Q: What does DFT-r2SCAN give for Ca3Ag2AuPSb2 (space group Amm2, no. 38)?
A: The mean separation ⟨d⟩ between gold and its 12 closest neighbors is 3.151 Å.

Task: estimate the DFT-r2SCAN result for Mg2AuAl (space group Fmmm, no. 69).
Answer: mean separation ⟨d⟩ between gold and its 12 closest neighbors 2.923 Å

Q: What does DFT-r2SCAN give for Ag2Au6Al (space group Immm, no. 71)?
A: The mean separation ⟨d⟩ between gold and its 12 closest neighbors is 2.897 Å.

Q: What does DFT-r2SCAN give for Pd8Ag5Au (space group C2/m)?
A: The mean separation ⟨d⟩ between gold and its 12 closest neighbors is 2.828 Å and the mean separation ⟨d⟩ between silver and its 12 closest neighbors is 2.826 Å.

Q: What does DFT-PBEsol give for MnPd3Au2Ni6 (space group Pmm2)?
A: The mean separation ⟨d⟩ between gold and its 12 closest neighbors is 2.676 Å.

Task: estimate the DFT-PBEsol result for Mn2Pd3Ag4Au2 (space group C2/m).
Answer: mean separation ⟨d⟩ between gold and its 12 closest neighbors 2.806 Å and mean separation ⟨d⟩ between silver and its 12 closest neighbors 2.807 Å

Task: estimate the DFT-r2SCAN result for TiCu7Au2 (space group C2/m, no. 12).
Answer: mean separation ⟨d⟩ between gold and its 12 closest neighbors 2.665 Å and mean separation ⟨d⟩ between copper and its 12 closest neighbors 2.654 Å

Q: What does DFT-r2SCAN give for Pd5Ag2Au (space group Cmmm, no. 65)?
A: The mean separation ⟨d⟩ between gold and its 12 closest neighbors is 2.823 Å.

Task: estimate the DFT-r2SCAN result for Cu3AuAg6 (space group C2).
Answer: mean separation ⟨d⟩ between gold and its 12 closest neighbors 2.824 Å and mean separation ⟨d⟩ between copper and its 12 closest neighbors 2.798 Å

Task: estimate the DFT-r2SCAN result for IrAu2Zn6 (space group C2/m, no. 12).
Answer: mean separation ⟨d⟩ between gold and its 12 closest neighbors 2.791 Å

Q: What does DFT-PBEsol give for MnAu8Cu2 (space group C2/m, no. 12)?
A: The mean separation ⟨d⟩ between gold and its 12 closest neighbors is 2.827 Å.

Task: estimate the DFT-r2SCAN result for FeAu5 (space group C2/m, no. 12).
Answer: mean separation ⟨d⟩ between gold and its 12 closest neighbors 2.896 Å